DFT results

Compound  Symmetry  Functional  Volume per atom [Å^3/atom]
MoTa4C5  C2/m, #12  PBEsol  10.8